Computed values

We ran DFT-r2SCAN on an H atom (neighbours Zn at 1.89 Å (which has 3 O), In at 2.12 Å (4 O), In at 2.16 Å (4 O), In at 2.17 Å (5 O); nearest O at 2.60 and 2.63 Å) at an O vacancy holding one H (charge 0; as H on metal; the missing O was bonded to 3 In and 1 Zn; nearest metals Zn at 1.8 Å, In at 1.9 Å, In at 2.3 Å, In at 2.3 Å and Ga at 3.5 Å) in InGaZnO₄ (amorphous) (remark: a learned potential made the glass; it may ionize in a larger cell; this form is never the stable one in HSE06) and found that its s-orbital spin population in the atom's PAW sphere is 0.032 electrons.